Simulation summary

## wurtzite AlN (space group P63mc), Ga on Al's site next to a vacancy of Al, charge 0, spin 3/2, about Cs symmetry, nucleus: N with 3 Al at 1.86 to 1.88 Å, with the most spin, mean of 2 alike
DD-PBE0 on HSE06 geometries results
isotropic ¹⁴N hyperfine coupling a: 10.3 MHz
axial ¹⁴N hyperfine coupling b (A∥ = a + 2b): 10.8 MHz
quadrupole coupling eQVzz/h of ¹⁴N: 4.69 MHz
net spin on the atom (in its Voronoi cell): 0.704 electrons

## BN (space group F$\bar{4}$3m, #216), H$_{\mathrm{i}}$-C$_{\mathrm{B}}$ pair, charge +1, spin 1/2, about C3v symmetry, nucleus: N with 1 H at 1.04 Å and 3 B at 1.53 Å, 2.31 Å from the atom with the most spin
PBEsol on HSE06 geometries results
isotropic ¹⁴N hyperfine coupling a: 30.1 MHz
axial ¹⁴N hyperfine coupling b (A∥ = a + 2b): 12.7 MHz
quadrupole coupling eQVzz/h of ¹⁴N: 0.65 MHz
net spin on the atom (in its Voronoi cell): 0.179 electrons